Simulation summary

1. C12H16Cl3N8Rh (P-1): r2SCAN+rVV10 mean Rh Bader volume 12.3 Å^3, mean C Bader volume 11.2 Å^3, mean N Bader volume 11.5 Å^3, mean H Bader volume 5.2 Å^3, mean Cl Bader volume 31.5 Å^3
2. BaIrAsF (P4/nmm): DFT-r2SCAN mean Ba Bader volume 24.1 Å^3, mean Ir Bader volume 20.5 Å^3, mean As Bader volume 22.2 Å^3, mean F Bader volume 14.6 Å^3
3. Sc3Co8Sn (P3m1): DFT-r2SCAN number of 3d electrons per scandium atom in filled states 2.0, occupied Sc 3d band center relative to the Fermi level -2.32 eV, number of 3d electrons per cobalt atom in filled states 7.8, occupied Co 3d band center relative to the Fermi level -2.68 eV, number of 5s electrons per tin atom in filled states 1.4, occupied Sn 5s band center relative to the Fermi level -8.60 eV
4. Sc4FeCo (P4/mmm): DFT-r2SCAN net magnetic moment μ 0.3 Bohr magnetons per atom
5. Na2YNpTe4 (P2/m): r2SCAN+rVV10 Np spin moment magnitude (with SOC) 3.68 μ_B
6. Gd4CoCl5 (C2/m): r2SCAN+rVV10 dNN(Gd–Co) 2.50 Å, dNN(Gd–Cl) 2.78 Å
7. (H3O)2GeF6·2H2O (P21/c): r2SCAN+rVV10 shifted to the HSE06 gap nb(589 nm) 1.40, refractive index (589 nm, 3° from c) 1.40, principal refractive index at 589 nm (axis close to the bc-plane normal) 1.42
8. Sc4CoPd2Ag (R-3m): DFT-r2SCAN main component Vzz of the EFG tensor at Co 1.34 ×10²¹ V/m², asymmetry parameter η of the Co EFG tensor 0.00, Co quadrupolar coupling magnitude 13.6 MHz, highest pure quadrupole resonance frequency of cobalt 2.91 MHz, main component Vzz of the EFG tensor at Pd -0.38 ×10²¹ V/m², asymmetry parameter η of the Pd EFG tensor 0.00
9. Fe6NiGe (C2/m): DFT-r2SCAN Fe 3d PDOS at EF (states/eV/Fe atom) 0.69, Ni 3d PDOS at EF (states/eV/Ni atom) 0.80, Ge 4s PDOS at EF (states/eV/Ge atom) 0.049, Ge 4p PDOS at EF (states/eV/Ge atom) 0.28
10. Pa3IBr7 (P3m1): r2SCAN+rVV10 dNN(Pa–Br) 2.86 Å, dNN(Pa–I) 3.15 Å
11. Ca2Mg3Zn4 (Cmce): DFT-r2SCAN imaginary dielectric function ε2 (interband only) at 3 eV 6.8, imaginary dielectric function ε2 (interband only) at 5 eV 3.2
12. Ba5SrO6 (C2/m): DFT-r2SCAN modulus of elasticity in shear 39.5 GPa, modulus of elasticity 101 GPa, Poisson coefficient 0.28, calculated density 5.85 g cm⁻³, bulk modulus 77.5 GPa, universal elastic anisotropy index 0.04
13. ZnMn2GeO6 (R3): r2SCAN+U first-order pressure coefficient of the electronic gap -8.8 meV/GPa, computed V(dE_g/dV) 1.53 eV, computed change in the smallest direct energy gap per unit volumetric strain 1.70 eV, fractional change in magnetic moment per fractional change in volume 0.18, bulk modulus 174 GPa
14. CaLaAg4Si4 (P4/mmm): DFT-r2SCAN number of 3p electrons per silicon atom in filled states 3.3, occupied Si 3p band center relative to the Fermi level -3.08 eV
15. CrPdPt3 (C2/m): DFT-r2SCAN average volume per atom 15 Å^3/atom
16. Ba3Ag2Sn2 (C2/m): DFT-r2SCAN single-crystal elastic constant C46 1.0 GPa
17. LiNpCu2P2 (P-3m1): DFT-r2SCAN reflectance at 450 nm 42 %, reflectance at 550 nm 43 %, reflectance at 633 nm 43 %, reflectance at 650 nm 43 %
18. K3Ac3HfS8 (R-3m): r2SCAN+rVV10 main component Vzz of the EFG tensor at Hf 2.51 ×10²¹ V/m², asymmetry parameter η of the Hf EFG tensor 0.00, Hf quadrupolar coupling magnitude 205 MHz, highest pure quadrupole resonance frequency of hafnium 43.8 MHz
19. MgTi3N (Pm-3m): DFT-r2SCAN average volume per atom 15 Å^3/atom
20. Li2AgPuCl6 (R3): DFT-HSE06 computed direct gap Eg^dir 3.65 eV
21. BaSrMgF6 (P-31c): r2SCAN+SOC r²SCAN energy gap with spin-orbit interaction 7.17 eV
22. C6H6AgN3O4 (P21/c): r2SCAN+rVV10 ΔEf -0.4 eV atom⁻¹
23. C30H24CoN4O8 (P-1): r2SCAN+rVV10 m(Co) 2.60 μ_B
24. LaGaSn (P3m1): DFT-r2SCAN dNN(Ga–Sn) 2.73 Å, dNN(La–Ga) 3.09 Å